Simulation summary

an isolated pair of neutral Sc and Ba atoms, lowest electronic state found, spin-unrestricted / scalar-relativistic ωB97M-V (remark: unlike r2SCAN's) / net number of unpaired spins at a separation of 0.4 Å: 3 / net number of unpaired spins at a separation of 0.45 Å: 1 / net number of unpaired spins at a separation of 1.4 Å: 3 / net number of unpaired spins at a separation of 2 Å: 1 / net number of unpaired spins at a separation of 2.2 Å: 1 / net number of unpaired spins at a separation of 2.4 Å: 1
isolated system of one neutral hafnium atom and one neutral tungsten atom, lowest electronic state found, spin-unrestricted / scalar-relativistic LDA (remark: unlike r2SCAN's) / net number of unpaired spins at a separation of 1.6 Å: 0.00 / net number of unpaired spins at a separation of 2.2 Å: 2
isolated system of one neutral technetium atom and one neutral iridium atom, lowest electronic state found, spin-unrestricted / scalar-relativistic CCSD(T) (remark: less sure, as one determinant describes the pair poorly; unlike r2SCAN's) / net number of unpaired spins at a separation of 1.8 Å: 0.00
a free neutral Ru atom, lowest spin-unrestricted state found / scalar-relativistic r²SCAN / net number of unpaired spins: 4 / highest occupied orbital energy: -4.29 eV
isolated system of one neutral aluminum atom and one neutral manganese atom, lowest electronic state found, spin-unrestricted / scalar-relativistic MP2 (remark: less sure, as one determinant describes the pair poorly; unlike r2SCAN's) / net number of unpaired spins at a separation of 1.1 Å: 0.00
isolated system of one neutral neon atom and one neutral arsenic atom, lowest electronic state found, spin-unrestricted / scalar-relativistic r²SCAN / net number of unpaired spins at a separation of 2.8 Å: 3 / net number of unpaired spins at a separation of 3 Å: 3 / net number of unpaired spins at a separation of 3.25 Å: 3
isolated system of one neutral strontium atom and one neutral rhodium atom, lowest electronic state found, spin-unrestricted / scalar-relativistic Hartree-Fock (remark: unlike r2SCAN's) / net number of unpaired spins at a separation of 0.4 Å: 3 / net number of unpaired spins at a separation of 0.5 Å: 3
isolated system of one neutral bromine atom and one neutral rhodium atom, lowest electronic state found, spin-unrestricted / scalar-relativistic LDA (remark: unlike r2SCAN's) / net number of unpaired spins at a separation of 0.3 Å: 2